Simulation summary

harmonic transition-state theory on r2SCAN+rVV10//rev-vdW-DF2 gives the reaction CH4* → CH3* + H* on Al/Co-terminated CoAl(110) precovered with 6.6 Al(CH3) per nm² (0.91 nm² cell) (remark: the same calculation in rev-vdW-DF2 missed its lab check on clean surfaces' barriers; the layer rearranges into a higher form than its reference, and a lower one may exist; the barrier may be too high, as the path starts above the reactants' lowest state; the slab's lower magnetic state isn't used) a 300 °C reverse rate constant per site at unit coverages, log10(k/s⁻¹) of 7.4.

DD-r2SCAN gives the Ge_{Y}-Si_{Y} complex in cubic yttria [Ia-3] (lowest-energy structure taken separately for each charge) (remark: not checked against measurements) a relaxation volume ΔV_rel of the -2 charge state, Fermi energy at the valence band edge of 4.1 Å^3, a charge-state -2 relaxation volume, Fermi level pinned to the conduction band edge of -5.3 Å^3, a min. slope of formation energy vs. (001) biaxial tensile strain across orientational variants of the defect, q = -2, EF = VBM of -56 meV/%, a (dE_f/dε_∥)_max over orientations, (001) biaxial strain, tension positive, q = -2, EF = E_VBM of -32 meV/%, a strain derivative of the defect formation energy for uniaxial stress along [110] (tensile strain positive), charge state -2, EF at the VBM, minimum over defect orientations of -104 meV/% and a max. dE_f/dε over orientations (uniaxial stress ∥ [110], tensile ε > 0, q = -2, EF = E_VBM) of 59 meV/%.

r2SCAN+rVV10 predicts that a free-standing HfO2 slab (parent phase: polar orthorhombic Pca21, orientation: (101), cation layers: 8) (polar c axis, 3 O replaced with F (2 F per O) on each face of a 36 Å² surface cell) (remark: not checked against measurements; includes the effect of the field from its faces' net charge; it may have no barrier to the lower form; only metastable) has a surface excess energy per unit area, averaged over the top and bottom surfaces and referenced to the crystal and free HF and H2O at 0 K of -0.771 J/m2, an energy with respect to the bulk monoclinic (P21/c) phase and isolated HF and H2O molecules at 0 K of -174.1 meV per cation and a ΔE above the lowest-energy configuration found for the same film of 35 meV per cation.

ωB97M-V/C-PCM//B3LYP-D4 predicts that the aqueous cleavage of the Y-O bond of YCl2(H2O)-OY(OH)2(H2O) (a cluster model of Y2O3) by HF with H3O⁺ (3 further explicit waters, etchant at 1 mol/L, its parts already together, a path on which the metal first binds the new group) (remark: this method missed its lab check; the metal has fewer neighbors than in many solids, so may react far more easily than its film; the metal may hold too few waters; ωB97M-V's barriers on metals are below measured ones; forms with a further bridge, which can be much lower, were left out) has a Gibbs energy of activation at 25 °C taken as the largest increase from the reactants or any preceding minimum of 22.1 kJ/mol and a log10 of the per-bond transition state theory rate in s⁻¹ at 25 °C with 1 M preformed etchant complex of 8.9.

LAK with a full core hole on r2SCAN geometries gives an O atom (neighbours Ga at 1.84 Å (which has 4 O), Ga at 1.96 Å (5 O), Zn at 2.02 Å (4 O); 1.92 Å from the defect) at an O vacancy (charge +2; the missing O was bonded to 2 Ga and 1 Zn; nearest metals Ga at 1.9 Å, Ga at 2.0 Å, Zn at 2.2 Å, Zn at 3.1 Å and Ga at 3.2 Å) in amorphous Ga-Zn oxide (Ga:Zn = 1:1) (1 eV broadening, energy scale calibrated to ZnO's measured peak) (remark: such values missed their lab check; a learned potential made the glass) a photon energy at which the O K-edge absorption cross section first reaches 0.25 Mb of 532.07 eV, an E_centroid (O K-edge XAS, 528–548 eV) of 538.55 eV, an energy of the 1st of 2 peaks in the oxygen K-edge X-ray absorption spectrum of 535.0 eV and an energy position of oxygen K-edge XANES peak 2 of 2 of 546.2 eV.

DFT-r2SCAN predicts that the C_{Si}-V_{Si} complex in zinc-blende SiGe (an ordered alloy, charge +1, Cs symmetry, local vibrational mode: the 2nd highest of 3) (remark: the cell may be too small; may depend on the cell's size and k-points) has a ¹²C→¹³C isotope shift of the harmonic frequency for the defect's C atom of -19.1 cm^-1.

DFT-HSE06 gives a Si dangling bond with three O back-bonds plus an added S atom near the interface between SiO2 and Si(110) (in the amorphous SiO2, 4.3 Å away from interface 2) (remark: one site in one model; this method missed its lab check) an isotropic S-33 hyperfine coupling constant of the atom with the largest spin density, charge state 0 of 14.0 MHz.

DFT-r2SCAN gives a Ga atom (neighbours O at 1.83, 1.84 and 1.93 Å; H at 1.55 Å; nearest metal Zn at 2.97 Å; 1.55 Å from the defect) at an O vacancy holding one H (charge -1; as H on metal; the missing O was bonded to 3 Ga; nearest metals Ga at 1.6 Å, Ga at 2.1 Å, Ga at 2.2 Å, Zn at 3.2 Å and Ga at 3.6 Å) in amorphous Ga-Zn-O with Ga:Zn = 5:1 (remark: such values missed their lab check; a learned potential made the glass; metals trap two of the electrons) a ⁷¹Ga quadrupole coupling C_Q (eQV_zz/h) of -21.5 MHz and an electric field gradient asymmetry parameter of 0.86.